HSE06 run on Cu2SiSe4 (I-42m, No. 121), (101) surface, 4.7 Å thick film (remark: doubtful: it includes the strain energy of another functional's geometry) finished: surface energy σ = 0.22 J/m²
HSE06 run on Hf3RhCu2 (P4/mmm), (101) surface, 9.2 Å film (remark: doubtful: it includes the strain energy of another functional's geometry) finished: surface energy σ = 1.93 J/m²
PET-OMat-S (machine-learned potential) run on Nb-W-Mo compound NbW4Mo (Amm2, No. 38), (010) surface, 9.5 Å thick film finished: surface energy σ = 3.58 J/m²
HSE06 run on TlCdCrCl6 (thallium cadmium chromium chloride) (P312, No. 149), (11-20) surface, 9.7 Å thick film finished: surface energy σ = 0.21 J/m²
MACE-MPA-0 (machine-learned potential) run on In2CrTeO8 (Cmmm), (010) surface, 10.3 Å film finished: surface energy σ = 0.48 J/m²
rMS-RPBEl run on Pd3Ag (Pm-3m), (111) surface, 4.5 Å film (remark: doubtful: it includes the strain energy of another functional's geometry) finished: surface energy σ = 1.25 J/m²
LDA run on GaAl2B2N5 (Imm2, No. 44), (010) surface, 21.4 Å thick film (remark: doubtful: it includes the strain energy of another functional's geometry) finished: surface energy σ = 3.08 J/m²
BEEF-vdW run on Fe-Co-Ni compound Fe2CoNi2 (R-3m, No. 166), (10-11) surface, 8.6 Å thick film (remark: doubtful: it includes the strain energy of another functional's geometry) finished: surface energy σ = 2.37 J/m²
HSE06 run on ScSeS (C2/m, No. 12), (110) surface, 14.5 Å thick film finished: surface energy σ = 0.78 J/m²
r²SCAN run on Y-Rh-In-Al compound Y3RhIn2Al3 (P-62m, No. 189), (10-10) surface, 12.3 Å thick film finished: surface energy σ = 1.23 J/m²
optPBE-vdW run on AuCrTe2 (gold chromium telluride) (R-3m, No. 166), (10-10) surface, 6.8 Å thick film (remark: doubtful: it includes the strain energy of another functional's geometry) finished: surface energy σ = 0.59 J/m²
r2SCAN+D3(BJ)-ATM run on Zr3TiO8 (zirconium titanium oxide) (Cmmm, No. 65), (100) surface, 10.1 Å thick film finished: surface energy σ = 1.29 J/m²